Calculated properties

PBEsol predicts that Cr3GeP in Cmcm has a density of 6.545 g cm⁻³, a mean distance to the closest neighbouring atom of 2.317 Å, a lattice parameter a of 2.937 Å, a lattice constant b of 12.51 Å, a c-axis length of 7.171 Å and an average distance from the Ge site to its 6 nearest neighbors of 2.561 Å.
r2SCAN gives tetragonal Fe₆ZnGe in P4/mmm a density of 8.169 g cm⁻³, a mean distance to the closest neighbouring atom of 2.568 Å, a lattice parameter a of 3.640 Å, a c-axis length of 7.258 Å and an average distance from the Zn site to its 12 nearest neighbors of 2.569 Å.
r2SCAN predicts that Nb5MoCu4 in P4/mmm has a density of 8.835 g cm⁻³, a mean distance to the closest neighbouring atom of 2.706 Å, a lattice parameter a of 3.302 Å, a c-axis length of 14.04 Å and an average distance from the Cu site to its 14 nearest neighbors of 2.891 Å.
r2SCAN gives monoclinic ordered Mg₂AgAu₂In₀.₅Ga₀.₅ in P2/m a density of 9.962 g cm⁻³, a mean distance to the closest neighbouring atom of 2.766 Å, a lattice parameter a of 5.672 Å, a lattice constant b of 4.566 Å, a c-axis length of 8.274 Å and an interaxial angle β in the conventional cell of 90.54 °.
r2SCAN gives orthorhombic Ru₃Co₅ in Cmmm a density of 10.17 g cm⁻³, a mean distance to the closest neighbouring atom of 2.554 Å, a lattice parameter a of 7.265 Å, a lattice constant b of 7.335 Å, a c-axis length of 3.664 Å and an average distance from the Co site to its 12 nearest neighbors of 2.581 Å.
r2SCAN+D3(BJ) predicts that trigonal Ta₂ReS₂Se₄ in P3m1 has a density of 8.010 g cm⁻³, a mean distance to the closest neighbouring atom of 2.522 Å, a lattice parameter a of 3.387 Å, a c-axis length of 19.37 Å and an average distance from the Re site to its 6 nearest neighbors of 2.413 Å.
HSE06 predicts that orthorhombic ordered Ga₁.₅Al₀.₅O₃ in Cmc2₁ has a density of 5.269 g cm⁻³, a mean distance to the closest neighbouring atom of 1.829 Å, a lattice parameter a of 8.178 Å, a lattice constant b of 9.373 Å and a c-axis length of 5.462 Å.
PBEsol predicts that monoclinic Co₃Ru₂Cu₂ in C2/m has a density of 10.41 g cm⁻³, a mean distance to the closest neighbouring atom of 2.459 Å, a lattice parameter a of 10.94 Å, a lattice constant b of 2.551 Å, a c-axis length of 6.208 Å and an interaxial angle β in the conventional cell of 111.3 °.
PBEsol gives Na2SiN2 in C2/m a density of 2.204 g cm⁻³, a mean distance to the closest neighbouring atom of 1.940 Å, a lattice parameter a of 5.031 Å, a lattice constant b of 5.010 Å, a c-axis length of 6.525 Å and an interaxial angle β in the conventional cell of 110.7 °.
r2SCAN predicts that rhombohedral Rh₃Ag₂ in R3̄m has a density of 11.58 g cm⁻³, a mean distance to the closest neighbouring atom of 2.695 Å, a lattice parameter a of 2.752 Å, a c-axis length of 34.40 Å and an average distance from the Ag site to its 12 nearest neighbors of 2.822 Å.
r2SCAN predicts that cubic Mo₄Au₃O₁₂ in Im3̄ (+1% biaxial strain in the (001) plane) has a density of 8.430 g cm⁻³, a mean distance to the closest neighbouring atom of 2.024 Å, a shortest bond length from Au to its first coordination sphere of 2.314 Å, a longest center-to-vertex distance in the Au coordination polyhedron of 2.329 Å and an out-of-plane strain normal to (001) of -0.529 %.
r2SCAN predicts that monoclinic In₃AlP₃Bi in Pm has a density of 5.162 g cm⁻³, a mean distance to the closest neighbouring atom of 2.522 Å, a lattice parameter a of 7.343 Å, a lattice constant b of 4.218 Å, a c-axis length of 7.410 Å and an interaxial angle β in the conventional cell of 109.3 °.
r2SCAN predicts that monoclinic Ta₅Cr₂ in C2/m has a density of 14.79 g cm⁻³, a mean distance to the closest neighbouring atom of 2.652 Å, a lattice parameter a of 10.17 Å, a lattice constant b of 3.149 Å, a c-axis length of 7.174 Å and an interaxial angle β in the conventional cell of 99.69 °.
PBEsol gives tetragonal CaFeAuSi₂ in I4̄m2 (remark: not the ground state) a density of 6.937 g cm⁻³, a mean distance to the closest neighbouring atom of 2.557 Å, a lattice parameter a of 4.088 Å, a c-axis length of 9.999 Å and an average distance from the Au site to its 4 nearest neighbors of 2.421 Å.
rVV10 gives monoclinic InAlTeSe₂ in Cm a density of 4.910 g cm⁻³, a mean distance to the closest neighbouring atom of 2.541 Å, a lattice parameter a of 21.05 Å, a lattice constant b of 4.111 Å, a c-axis length of 6.679 Å and an interaxial angle β in the conventional cell of 90.05 °.
r2SCAN predicts that tetragonal Ti₄MoRh₃ in P4/mmm has a density of 8.242 g cm⁻³, a mean distance to the closest neighbouring atom of 2.661 Å, a lattice parameter a of 3.129 Å, a c-axis length of 12.27 Å and an average distance from the Rh site to its 8 nearest neighbors of 2.699 Å.